Simulation summary

Q: What does LDA on r2SCAN+rVV10 geometries give for a Pca2_1 Hf₀.₅Zr₀.₅O₂ (101) slab in vacuum (8 cation layers) (polar direction c, Hf/Zr/Hf/Zr plane sequence, each surface loses 3 O per 37 Å² cell and gains 2 F per O lost) (remark: not checked against measurements; it may have no barrier to the lower form; only metastable)?
A: The vacuum level difference between the polar faces (positive minus negative) is -1.25 eV.